Crystal  Space group  Case  Functional  Result
Ti$_4$Ni$_4$Ge$_7$(100) surface  I4/mmm  NSP calculation  PBEsol  work function φ 4.76 eV
Sr$_2$(O$_2$)F$_2$  C2/m  -  HSE06+D3  ΔE$_f$ -3.11 eV per atom